Simulation summary

compound & symmetry & functional & result \\
\hline
monoclinic ScHfCo & #12 & r2SCAN & minimum Hf–Co interatomic distance 2.54 angstrom; minimum Sc–Co interatomic distance 2.63 angstrom \\
tetragonal VNi3Zn2 & #123 & r2SCAN & minimum Ni–Zn interatomic distance 2.50 angstrom; minimum V–Ni interatomic distance 2.53 angstrom \\
Ti6VGa & Amm2 & r2SCAN & minimum Ti–V interatomic distance 2.75 angstrom; Ti–Ti nearest-neighbor distance 2.78 angstrom; minimum Ti–Ga interatomic distance 2.79 angstrom \\
orthorhombic Mg2Hf3Zr2 & #65 & r2SCAN & Hf–Hf nearest-neighbor distance 3.12 angstrom; Mg–Mg nearest-neighbor distance 3.12 angstrom; Zr–Zr nearest-neighbor distance 3.12 angstrom \\
0D caesium antimony iodide & - & r²SCAN+rVV10 & minimum Sb–I interatomic distance 2.89 angstrom; minimum Cs–I interatomic distance 4.14 angstrom \\
orthorhombic Hf2Ir5Ge & #55 & r2SCAN & minimum Ir–Ge interatomic distance 2.60 angstrom; minimum Hf–Ir interatomic distance 2.73 angstrom \\
triclinic C22H24N2NiO8 & #2 & r²SCAN+rVV10 & minimum H–O interatomic distance 0.98 angstrom; minimum H–C interatomic distance 1.08 angstrom; minimum C–O interatomic distance 1.26 angstrom; C–C nearest-neighbor distance 1.34 angstrom; minimum N–C interatomic distance 1.34 angstrom; minimum Ni–O interatomic distance 2.04 angstrom \\
Fr3MnCl5 & I4/mcm & r²SCAN+U+rVV10 & minimum Mn–Cl interatomic distance 2.36 angstrom; minimum Fr–Cl interatomic distance 3.46 angstrom \\
triclinic RbFeHfS3 & #2 & r2SCAN & minimum Fe–S interatomic distance 2.32 angstrom; minimum Hf–S interatomic distance 2.53 angstrom; minimum Rb–S interatomic distance 3.29 angstrom \\
monoclinic Sc8Ni2In & #12 & r2SCAN & minimum Sc–Ni interatomic distance 2.56 angstrom; minimum Sc–In interatomic distance 3.13 angstrom; Sc–Sc nearest-neighbor distance 3.18 angstrom \\
tetragonal Ba5Pd2Au & #140 & r2SCAN & Pd–Pd nearest-neighbor distance 2.84 angstrom; minimum Ba–Pd interatomic distance 3.34 angstrom; minimum Ba–Au interatomic distance 3.62 angstrom \\
orthorhombic LaY3Pt2 & #26 & r2SCAN & minimum Y–Pt interatomic distance 2.81 angstrom; minimum La–Pt interatomic distance 2.89 angstrom \\
CuAu & Pm-3m & r2SCAN & minimum Cu–Au interatomic distance 2.66 angstrom \\
orthorhombic Sc3Cu3Zn8 & #71 & r2SCAN & minimum Cu–Zn interatomic distance 2.40 angstrom; Zn–Zn nearest-neighbor distance 2.42 angstrom; minimum Sc–Cu interatomic distance 2.86 angstrom; minimum Sc–Zn interatomic distance 2.91 angstrom \\
orthorhombic CsBaVF6 & #74 & r²SCAN+U & minimum V–F interatomic distance 1.91 angstrom; minimum Ba–F interatomic distance 2.51 angstrom; minimum Cs–F interatomic distance 2.92 angstrom \\
monoclinic WCo2Ni6 & #12 & r2SCAN & Co–Co nearest-neighbor distance 2.43 angstrom; minimum Co–Ni interatomic distance 2.46 angstrom; Ni–Ni nearest-neighbor distance 2.46 angstrom; minimum W–Ni interatomic distance 2.51 angstrom \\
Ti4VRh3 & I4/mmm & r2SCAN & minimum Ti–Rh interatomic distance 2.65 angstrom; minimum Ti–V interatomic distance 2.65 angstrom \\
AgGa3Al3 & P-1 & r2SCAN & minimum Ag–Al interatomic distance 2.79 angstrom; minimum Ga–Al interatomic distance 2.79 angstrom; Ga–Ga nearest-neighbor distance 2.81 angstrom \\
rhombohedral Rb4NpPu3S8 & #166 & r²SCAN+rVV10 & minimum Np–S interatomic distance 2.82 angstrom; minimum Pu–S interatomic distance 2.82 angstrom; minimum Rb–S interatomic distance 3.33 angstrom \\
cubic Ca4P & #221 & r²SCAN+rVV10 & minimum Ca–P interatomic distance 2.83 angstrom; Ca–Ca nearest-neighbor distance 4.00 angstrom \\
orthorhombic Ti3PdO & #63 & r2SCAN & minimum Ti–O interatomic distance 2.08 angstrom; minimum Ti–Pd interatomic distance 2.62 angstrom \\
triclinic C15H13Cl3N3NdO & #2 & r²SCAN+rVV10 & minimum H–O interatomic distance 0.98 angstrom; minimum H–C interatomic distance 1.08 angstrom; minimum N–C interatomic distance 1.34 angstrom; minimum H–Cl interatomic distance 2.18 angstrom; minimum Nd–O interatomic distance 2.52 angstrom \\
La4InGe & P21/m & r2SCAN & minimum La–Ge interatomic distance 3.00 angstrom; minimum La–In interatomic distance 3.34 angstrom \\
monoclinic NaCa2MnCl8 & #10 & r²SCAN+U+rVV10 & minimum Mn–Cl interatomic distance 2.32 angstrom; minimum Ca–Cl interatomic distance 2.68 angstrom; minimum Na–Cl interatomic distance 2.70 angstrom \\